compound	case	functional	remark	Bader charge of that N [e]
substitutional N at the O site in a-InGaZnO with In:Ga:Zn = 2:1:1	Q = 0, N coordination: 1 × Ga at 1.93 Å, 2 × In at 2.12, 2.25 Å	r²SCAN	a learned potential made the glass	-1.15
substitutional N at the O site in a-InGaZnO with In:Ga:Zn = 5:1:6	charge 0, with N bonded to In at 2.07 Å, In at 2.15 Å, In at 2.28 Å, In at 2.32 Å	r²SCAN	a learned potential made the glass	-1.24
substitutional N at the O site in a-InGaZnO with In:Ga:Zn = 2:3:1	charge 0, with N bonded to Ga at 1.97 Å, In at 2.14 Å, In at 2.28 Å, In at 2.29 Å	r²SCAN	a learned potential made the glass	-1.27
substitutional N at the O site in a-InGaZnO with In:Ga:Zn = 1:2:1	defect with q = 0, N coordination: 2 × Ga (1.86, 1.93 Å) + 1 × In (2.20 Å)	r²SCAN	a learned potential made the glass	-1.19
nitrogen-on-oxygen substitutional defect in InGaZnO<sub>4</sub> (amorphous)	charge 0, with N bonded to Ga at 1.85 Å, Zn at 1.96 Å, In at 2.12 Å	r²SCAN	a learned potential made the glass	-1.17
substitutional N on the O site in amorphous In-Ga-O (In:Ga = 1:1)	defect with q = 0, N coordination: 2 × Ga (1.88, 1.89 Å) + 1 × In (2.19 Å)	r²SCAN	a learned potential made the glass	-1.17
substitutional N on the O site in amorphous In-Ga-O (In:Ga = 3:1)	defect charge state 0, N forming 2.09, 2.11 and 2.13 Å bonds with In	r²SCAN	a learned potential made the glass	-1.09
N on O's site in amorphous Ga-Zn oxide (Ga:Zn = 1:1)	charge 0, with N bonded to Ga at 1.92 Å, Ga at 1.93 Å, Ga at 1.99 Å	r²SCAN	a learned potential made the glass	-1.17
substitutional N at the O site in a-InGaZnO with In:Ga:Zn = 4:1:1	charge 0, with N bonded to Ga at 2.05 Å, In at 2.15 Å, In at 2.22 Å, In at 2.35 Å	r²SCAN	a learned potential made the glass	-1.21